Within ωB97M-V//ωB97X-D3(BJ), SbCl2(NiPr2)(g) dissociating to SbCl2(g) and NiPr2(g) (remark: not checked against measurements) is found to have an energy required to break the bond at T = 0 K of 2.40 eV.